Calculated properties

Compound  System  Functional  Remark  Correlation energy U [eV]
substitutional nitrogen impurity (N_O) in amorphous InGaZnO4  mean over sites  DFT-HSE06  a learned potential made the glass; not checked against measurements, and a related check on crystals missed; a single hole may be bound too weakly  0.16